DFT (PBEsol) gives PbGe3Se2Te2 (Cm) a calculated density of 6.750 g/cm³, a nearest-neighbor distance averaged over all atoms of 2.765 Å, a lattice parameter b of 4.138 Å, a cell parameter along the c axis of 7.235 Å, a conventional-cell β of 99.70 deg and an average Pb-site bond length (6 nearest neighbors) of 3.096 Å.
DFT (r2SCAN) gives VMoN (P4/nmm) a calculated density of 8.087 g/cm³, a nearest-neighbor distance averaged over all atoms of 2.061 Å, a cell length a of 2.902 Å, a cell parameter along the c axis of 7.843 Å and an average V-site bond length (5 nearest neighbors) of 2.071 Å.